Computed values

(110) orthorhombic PtSi surface in Pnma, no. 62, 6.1 Å thick by GAM (remark: doubtful: it includes the strain energy of another functional's geometry) => specific surface energy 1.35 J/m²
YScCTe in P63mc, (11-20) surface, 7.3 Å film by PBEsol => specific surface energy 1.05 J/m²
(101) tetragonal FeIn₂Se₄ surface in I4̄2m, no. 121, 15.4 Å thick by PBEsol => specific surface energy 0.45 J/m²
Sr7Ca3 in P-1, (100) surface, 11.1 Å film by HSE12s (remark: doubtful: it includes the strain energy of another functional's geometry) => specific surface energy 0.41 J/m²
Cs2ScCoBr6 in P-3m1, (10-10) surface, 13.1 Å film by MACE-MPA-0+D3(BJ) (machine-learned potential) => specific surface energy 0.19 J/m²
(001) monoclinic Ta₂WGe₃Si₃ surface in C2, no. 5, 19.8 Å thick by OFR2 (remark: doubtful: it includes the strain energy of another functional's geometry) => specific surface energy 1.94 J/m²
(112̄0) rhombohedral KGdS₂ surface in R3̄m, no. 166, 8.1 Å thick by r2SCAN => specific surface energy 0.73 J/m²
(100) monoclinic Ba₂Mg₆In surface in C2/m, no. 12, 5.3 Å thick by r2SCAN => specific surface energy 0.52 J/m²
(010) monoclinic CaTa₂O₆ surface in C2/m, no. 12, 3.8 Å thick by r2SCAN => specific surface energy 0.92 J/m²
(100) orthorhombic In₂STe₂ surface in Imm2, no. 44, 8.7 Å thick by PBEsol => specific surface energy 0.35 J/m²
(110) tetragonal FeRhAl₂ surface in P4/mmm, no. 123, 4.1 Å thick by PBEsol => specific surface energy 2.13 J/m²
(010) orthorhombic Au₂Ag₆Sb surface in Immm, no. 71, 4.3 Å thick by WC (remark: doubtful: it includes the strain energy of another functional's geometry) => specific surface energy 1.26 J/m²
(110) tetragonal Ti₄CuGa₅ surface in P4/m, no. 83, 8.8 Å thick by r2SCAN => specific surface energy 2.11 J/m²
(101̄0) rhombohedral Cd₂HgO₃ surface in R3̄m, no. 166, 3.9 Å thick by LDA (remark: doubtful: it includes the strain energy of another functional's geometry) => specific surface energy 1.16 J/m²
Sn2OFBr in Cmme, (110) surface, 7.7 Å film by PBEsol => specific surface energy 0.27 J/m²
(110) orthorhombic In₂GaAs₃ surface in C222₁, no. 20, 11.3 Å thick by MACE-MPA-0 (machine-learned potential) => specific surface energy 0.69 J/m²
(311) cubic Mg₂Si surface in Fm3̄m, no. 225, 22.9 Å thick by HSE06 (remark: doubtful: it includes the strain energy of another functional's geometry) => specific surface energy 1.25 J/m²
(100) monoclinic Ta₄In surface in C2/m, no. 12, 20.3 Å thick by r2SCAN => specific surface energy 3.44 J/m²
(110) tetragonal ZnO surface in I4/m, no. 87, 17.4 Å thick by HSEsol (remark: doubtful: it includes the strain energy of another functional's geometry) => specific surface energy 0.55 J/m²
Ge3SSeTe in Cm, (010) surface, 5.9 Å film by PET-MAD-S 1.6 (machine-learned potential) => specific surface energy 0.39 J/m²
(010) orthorhombic AgSbSe surface in Pnma, no. 62, 8.6 Å thick by LDA (remark: doubtful: it includes the strain energy of another functional's geometry) => specific surface energy 0.46 J/m²
(010) orthorhombic Mg₂CdS₂Se surface in Cmc2₁, no. 36, 3.6 Å thick by PBEsol => specific surface energy 0.40 J/m²
La5YSb6 in C2/m, (010) surface, 20.4 Å film by PET-OMAD-S (machine-learned potential) => specific surface energy 0.77 J/m²
(010) monoclinic In₂Al₃As₅ surface in Cm, no. 8, 6.2 Å thick by PET-MAD-S 1.6 (machine-learned potential) => specific surface energy 0.76 J/m²
(110) tetragonal Sc₅CuZn₄ surface in P4/mmm, no. 123, 9.3 Å thick by r2SCAN => specific surface energy 1.44 J/m²
(101) tetragonal CaMnSb₂ surface in P4/nmm, no. 129, 4.0 Å thick by TM (remark: not the ground state; doubtful: it includes the strain energy of another functional's geometry) => specific surface energy 0.78 J/m²
Ti2W2C3 in C2/m, (010) surface, 7.6 Å film by HSE06 (remark: doubtful: it includes the strain energy of another functional's geometry) => specific surface energy 3.60 J/m²
(001) monoclinic Ca₅Pt₂ surface in C2/c, no. 15, 11.2 Å thick by vdW-DF3-opt1 (remark: doubtful: it includes the strain energy of another functional's geometry) => specific surface energy 0.85 J/m²
(101̄0) rhombohedral Y₂NO surface in R3̄m, no. 166, 9.8 Å thick by SevenNet-0 (machine-learned potential) => specific surface energy 1.26 J/m²
(110) tetragonal Hf₂MoRu surface in P4/mmm, no. 123, 11.4 Å thick by r2SCAN+SOC (remark: doubtful: it includes the strain energy of another functional's geometry) => specific surface energy 2.50 J/m²
Hg2Zn2SeTe3 in P3m1, (11-20) surface, 4.4 Å film by r2SCAN => specific surface energy 0.16 J/m²
(100) tetragonal Zr₂TiGa₂ surface in P4/mbm, no. 127, 10.5 Å thick by HISS (remark: doubtful: it includes the strain energy of another functional's geometry) => specific surface energy 2.24 J/m²